## Cd2Pb2Sb3P (C2, no. 5), using the Cd2Ge2Sb3P cell parameters
HSE06 results
calculated band gap: 0.00 eV

## SrPb2SnTe3S (Pm, no. 6), uniaxial [100] strain of +2%
LDA results
calculated smallest direct gap: 0.913 eV

## FeNb2TeS5 (Cm, no. 8)
optB88-vdW results
magnetic moment: 0.24 μB/atom

## C6H2Cl4 (P21/c, no. 14)
rVV10 results
hole mass (harmonic mean over directions): 2.485 m_e

## ordered Sn0.5Si0.5As (I-42d, no. 122)
LDA results
formation energy: 0.10 eV/atom

## TaNbPdSe6 (Cm, no. 8)
r²SCAN+rVV10 results
density: 7.082 g/cm³
mean distance to the nearest neighbour: 2.527 Å
lattice constant a: 12.62 Å
lattice constant b: 3.382 Å
lattice constant c: 10.49 Å
β of the conventional cell: 116.5 °

## rocksalt YSe, under 4.5 GPa
WC results
calculated band gap: 0.00 eV
lab value: YSe (Fm-3m) at ambient pressure: band gap = 0 eV (a metal, no gap)

## AgCuHgSnSe4 (Aem2, no. 39)
MS0 results
remark: doubtful: it includes the strain energy of another functional's geometry
energy relative to the I-4 order: 48.94 meV/atom

## Ag2CoSiTe4 (I-42m, no. 121), (001) plane strained biaxially by +1.6%
vdW-DF-cx results
density of states within about 0.2 eV of the Fermi level: 0.555 states/eV per atom
spin polarisation near the Fermi level: -62.37 %
largest spin moment on one atom: 2.172 μB

## Li7Au2 (P-31m)
HSE12s results
calculated band gap: 0.00 eV

## CaCoNiPb2 (P42/mmc, no. 131)
r2SCAN results
density: 8.498 g/cm³
mean distance to the nearest neighbour: 2.760 Å
lattice constant a: 4.443 Å
lattice constant c: 11.33 Å
mean distance from the Pb site to its 5 nearest neighbours: 2.672 Å

## MnRu2Ga (R-3m, no. 166), (10-10) plane strained biaxially by -1.5%
PBEsol results
magnetic moment: 0.00 μB/atom

## YTi2Ge4 (Immm, no. 71)
PBEsol results
volume: 18.0 Å³/atom

## Ca4TeSF4 (Cmmm, no. 65)
PBEsol results
volume: 17.7 Å³/atom

## YIn4 (P21/m, no. 11)
HSE06 results
density of states within about 0.2 eV of the Fermi level: 0.347 states/eV per atom

## CoFeAs (F-43m, no. 216)
MS-B86bl results
density of states within about 0.2 eV of the Fermi level: 1.165 states/eV per atom
mean Fermi velocity: 2.501 10⁵ m/s
spin polarisation near the Fermi level: -62.34 %
largest spin moment on one atom: 1.587 μB